RPBE//rev-vdW-DF2 predicts that the reaction Si3H8* → SiH3SiH2SiH2* + H* on Co/Si-terminated CoSi(100) precovered with 0.6 iPr-dad per nm² (1.56 nm² cell, iPr-dad: 1,4-diisopropyl-1,4-diazabutadiene) (remark: the clean surface's value is doubtful; the clean surface's cell may differ in width) has a transition-state energy relative to that on the clean surface, both referenced to the gas phase of 0.11 eV.

HSE06 predicts that V_O-Sr_Hf in ordered Hf0.5Zr0.5O2 (space group Pc, monoclinic) (atomically ordered alloy, global-minimum geometry for each charge state q) (remark: the supercell may bias an open shell's anisotropy; not checked against measurements) has a Fermi level above EV at which the stable charge state changes between 0 and -1, for a hydrostatic volume change of -1.5% of 4.244 eV, a Fermi level above EV at which the stable charge state changes between 0 and -1, for a hydrostatic volume change of +1.5% of 4.230 eV, a thermodynamic transition level ε(0/-1) relative to the valence band maximum under -2% biaxial strain in the (001) plane of 4.300 eV, a thermodynamic transition level ε(0/-1) relative to the valence band maximum under +2% biaxial strain in the (001) plane of 4.194 eV, a (0/-1) charge transition level above the VBM at -1% strain under uniaxial stress along [100] of 4.210 eV and a (0/-1) charge transition level above the VBM at +1% strain under uniaxial stress along [100] of 4.259 eV.

transition-state theory with Eckart tunneling on ωB97M-V//ωB97X-D3(BJ) predicts that the insertion reaction RhCl3 + SiHCl → Rh(SiHCl2)Cl2 in the gas phase (remark: this method missed its lab check on rates; in ωB97M-V at 300 °C it's limited by collisions, so only an upper bound; a ground state's spin is unsure; overstated, as the saddle lies below the reactants; may be far slower at low pressure) has a log10(k∞/k_coll) at 100 °C of 0.0, a log10(k∞/k_coll) at 200 °C of 0.0, a log10(k∞/k_coll) at 300 °C of 0.0 and a log10(k∞/k_coll) at 400 °C of 0.0.

r²SCAN predicts that a Si dangling bond (backed by two O and one Si) near the interface of SiO2 on Si(001) (model 2) (0.9 Å into the amorphous SiO2 from interface 1, total charge 0, reaction: Si-F → bare Si + F in a nearby bond) (remark: one path at one site in one model; the end is hardly a minimum; not checked against measurements) has a total-energy change from initial to final state of 3.11 eV.

PBEsol on HSE06 geometries gives P_N-Fe_Ga in gallium mononitride (charge -1, spin 2, about Cs symmetry, nucleus: Ga with 4 N at 1.90 to 1.96 Å, 3.22 Å from the atom with the most spin, mean of 2 alike) (remark: the isotropic part lacks core polarization) a ⁶⁹Ga isotropic hyperfine coupling of 14.2 MHz and a b(⁶⁹Ga) (axial hf term, A∥ = a + 2b) of 0.85 MHz.

DD-PBE0 on HSE06 geometries gives Pd on C's site in C (space group Fd-3m) (charge -2, spin 1, about C3v symmetry) a summed spin population Σρ(C) of 1.38 electrons and a summed spin population Σρ(Pd) of 0.62 electrons.

RPBE//rev-vdW-DF2 predicts that the reaction Zr(N(CH3)2)3Cp(g) + 39/8 [Al(CH3)2Cl]2(g) → ZrAl3(s) + 7/2 Al(CH3)2Cp(g) + 13/4 AlCl3(g) + 3 CH3NCH2(g) + 14 H2(g) (remark: this method missed its lab check, putting depositions too far uphill) has a reaction energy without zero-point or thermal corrections of 16.69 eV, a Gibbs free energy of reaction at 200 °C and 1 bar partial pressure of each gas of 3.73 eV, a Gibbs free energy of reaction at 300 °C and 1 bar partial pressure of each gas of 1.60 eV and a Gibbs free energy of reaction at 400 °C and 1 bar partial pressure of each gas of -0.54 eV.

r²SCAN predicts that an O atom (bonded to 1 In and 2 Ga; 3.53 Å from the defect) at an O vacancy holding one H (charge -1; as H on metal; the missing O was bonded to 1 In, 1 Ga and 2 Zn; nearest metals Zn at 1.9 Å, Zn at 2.0 Å, Ga at 2.0 Å, In at 2.2 Å and Zn at 2.8 Å) in amorphous In-Ga-Zn oxide (In:Ga:Zn = 1:3:6) (remark: not checked against measurements; a learned potential made the glass; it may ionize in a larger cell; metals trap two of the electrons, and in HSE06 such forms are almost never as stable as charge +1; without the cell's charged background, about 0.2 eV higher per unit of positive charge; with the core hole its sign may differ) has an O 1s BE shift (initial state only) vs. mean O BE of the defect-free film of -0.10 eV and an O 1s binding energy shift in the initial-state approximation, relative to the same atom without the defect of -0.32 eV.

r²SCAN on HSE06 geometries gives Nb_Hf-Mg_Hf in monoclinic hafnium(IV) oxide (charge -2, spin 1/2, about C1 symmetry, nucleus: Hf with 7 O at 2.06 to 2.27 Å, 3.28 Å from the atom with the most spin) a ∫(ρ↑ − ρ↓) dV over the atom's Voronoi cell of 0.000 electrons.

LDA predicts that (Ca, Si) co-doped layered hexagonal Al0.67Sc0.33N with 8.33% Ca and 8.33% Si on the cation sites, layers held flat (zero stress, one Al24Sc16Si4Ca4N48 special quasirandom structure (SQS)) (remark: not checked against measurements) has an E − Ewz of 67.7 meV per formula unit.

transition-state theory on r²SCAN+rVV10 predicts that the reaction CH3(g) + H* → CH4(g) (abstraction by a radical) at a surface N adatom on AlN(0001) 2×2 (N adatoms, H-covered) (surface supercell of 1.00 nm²) (remark: this method missed its lab check on barriers; a higher saddle may lie on the way; an electron probably moves on adsorption; the barrier may be largely the molecule's release from another site; the surface has already gained unpaired spins) has a log10[k(1100 °C)/s⁻¹], starting from the adsorbed state of 9.5, a log10[k(1350 °C)/s⁻¹], starting from the adsorbed state of 10.1 and a log10[k(1600 °C)/s⁻¹], starting from the adsorbed state of 10.6.

r²SCAN gives the Mn_i defect in hafnium(IV) silicate (space group I41/amd, tetragonal) (in the lowest-energy configuration along its migration path) (remark: not checked against measurements) a V_rel (q = +3, EF = VBM) of 11.3 Å^3 and a V_rel (q = +3, EF = CBM) of 23.3 Å^3.

rev-vdW-DF2//r²SCAN+rVV10 predicts that the etch step Cl(g) → Cl (on its neighbour Si), with the surface's Si-Si parted (the first reaction of Cl• near the Si-Si back bond of (*Si)2(*SiH)SiCl) on Si(100)-(2×1):H with one H on each dimer atom (cell area 1.18 nm²) (remark: r2SCAN+rVV10 missed its lab check on barriers; a barrierless path may exist; another bond may react more easily; its electronic state is in doubt; semilocal DFT tends to lower or remove radicals' barriers; the etchant has already bound at the start; the path was followed in a higher electronic state; the saddle may be that of another motion) has an activation energy from the initial state of 0.06 eV.

r²SCAN+rVV10 gives ethanethiol adsorbed on clean Ru(10-10) (coverage 1.09 per nm², reacted: split into C2H5S (on Ru) and H (on Ru), 1 S-H bond opened) (remark: this method missed its lab check; other products may be lower) a reactive adsorption energy from the gas (negative if exothermic) of -3.18 eV.

r²SCAN predicts that Mg on Al's site next to interstitial H in θ-Al2O3 (space group C2/m) (charge 0, C1 symmetry, local vibrational mode: the highest of 2, mainly a stretch of O-H) (remark: rough, as the stretch pulls hard on its neighbours) has a harm. freq. of 3297 cm-1, a harmonic frequency with the defect's H replaced by D of 2400 cm-1 and an ω_harm (¹⁶O→¹⁸O, one O at 0.99 Å from defect H) of 3286 cm-1.

DD-PBE0 on HSE06 geometries gives the Cr_i defect in zincblende Si0.5Ge0.5 (an ordered alloy, charge +1, spin 5/2, about Td symmetry, nucleus: Cr with 4 Si at 2.51 Å and 6 Ge at 2.81 to 2.82 Å, part of the defect and with the most spin) (remark: not checked against measurements) a CQ(⁵³Cr) of 0.00 MHz.